Simulation summary

At the r²SCAN level, Ta2Ga (space group P42/mnm, No. 136) shows a magnetization M of 0.0 μB per atom. At the r²SCAN level, Ti3SiC2 (space group P63/mmc) shows a magnetization M of 0.0 μB per atom. At the r²SCAN level, behierite (tantalum orthoborate) shows a magnetization M of 0.0 μB per atom. According to r²SCAN, hexagonal zirconium(II) oxide has a magnetization M of 0.0 μB per atom. At the r²SCAN level, Li3Tl (space group Fm-3m, No. 225) shows a magnetization M of 0.0 μB per atom. According to r²SCAN, monoclinic aluminum orthoniobate has a magnetization M of 0.0 μB per atom. According to r²SCAN, ZrNbGa6 (space group P4/mmm, No. 123) has a magnetization M of 0.0 μB per atom. According to r²SCAN, Zr2Zn2Al (space group Cmmm) has a magnetization M of 0.0 μB per atom. At the r²SCAN level, MgZrO3 (space group R-3) shows a magnetization M of 0.0 μB per atom. According to r²SCAN, TcCoGa (space group I4mm) has a magnetization M of 0.4 μB per atom. According to r²SCAN, Fe3Ir (space group P4/mmm, No. 123) has a magnetization M of 2.4 μB per atom. At the r²SCAN level, TiW (space group Cmmm, No. 65) (remark: the magnetic order is undecided) shows a magnetization M of 0.1 μB per atom. According to r²SCAN, SrZn2O3 (space group Immm, No. 71) has a magnetization M of 0.0 μB per atom. According to r²SCAN, Sc2Sn (space group Pnma, No. 62) (remark: the magnetic order is undecided) has a magnetization M of 0.0 μB per atom. At the r²SCAN level, TaNiSi (space group Pnma, No. 62) shows a magnetization M of 0.0 μB per atom. According to r²SCAN, FeCo8 (space group I4/mmm) has a magnetization M of 1.9 μB per atom.